- perovskite zinc metagermanate (Pnma, #62), Ag substituting for Ge (AgGe), 1 in 8: DFT (r2SCAN) cell parameter a 5.090 angstrom, cell length b 7.430 angstrom, c 5.016 angstrom, avg. dopant–NN distance (6 neighbors) 2.067 angstrom, relative change in volume per atom 2.396 %
- Sr2InSn (Fm-3m), neutral Sr vacancy, 32-atom cell, from the pure elements: PET-OMat-S (machine-learned potential) ΔE_f 1.43 eV
- CaMg2Au3 (P4/mmm, #123): mBEEF cell volume per atom 19.2 Å^3/atom
- magnesium germanium nitride (I-42d, #122), As substituting for N (AsN), 1 in 20: revTPSS (remark: doubtful: it includes the strain energy of another functional's geometry) substitution energy 2.52 eV
- PdAuAg6 (P-6m2), neutral Ag vacancy (site 2 of 2), 24-atom cell, from the pure elements: MACE-MPA-0 (machine-learned potential) ΔE_f 0.88 eV
- Mn3Co (P63/mmc), Fe substituting for Mn, 1 in 18: hybrid DFT (HSE06) substitution energy -0.46 eV
- Cu3Au-type PtCu3, Er substituting for Pt (ErPt), 1 in 8: DFT (r2SCAN) (remark: doubtful: it includes the strain energy of another functional's geometry) substitution energy 1.18 eV
- HfVF6 (Fm-3m, #225): DFT (r2SCAN) largest local magnetic moment (spin contribution) 2.416 μ_B
- triclinic bismuth orthotantalate, Ru substituting for Ta (RuTa) (site 1 of 2), 1 in 4: DFT (LDA) (remark: doubtful: differences from other cells or methods may come from unequal k-meshes, smearings or other settings) largest local magnetic moment (spin contribution) 1.738 μ_B
- Mn3Al2B2 (Cmmm): hybrid DFT (HSE06) average DOS within approximately ±0.4 eV of the Fermi level 0.227 states/eV per atom, spin polarisation near the Fermi level -20.14 %, largest local magnetic moment (spin contribution) 3.141 μ_B
- Zr3Mn2Zn(110) slab (P4/mmm, #123), 6.8 Å film: DFT-PBEsol vacuum work function 4.16 eV
- Ba4PoI4(110) slab (C2/m, #12), 9.2 Å film: r2SCAN+SOC (remark: doubtful: it includes the strain energy of another functional's geometry) surface energy per unit area 0.40 J/m2
- IrCoNiAl3(010) slab (Amm2, #38), 8.2 Å film: SevenNet-l3i5 (machine-learned potential) surface energy per unit area 1.54 J/m2
- ScRhCuSi2 (I-4m2), neutral Cu-on-Rh antisite, 25-atom cell, from the pure elements: DFT (r2SCAN) ΔE_f 1.12 eV
- orthorhombic lanthanum vanadium trioxide, As substituting for O (As_O) (5-fold site), 1 in 24: DFT-PBEsol (remark: not the ground state) substitution energy 6.71 eV
- NiBi2F8, neutral F-site vacancy (VF) (next to 2 Ni) in a sheet, 33-atom cell: HISS calculated widest gap in the density of states around E_F 4.173 eV, calculated energy of the lowest unoccupied state relative to the highest occupied state 0.729 eV, cell spin magnetic moment 5 μ_B, largest local magnetic moment (spin contribution) 1.815 μ_B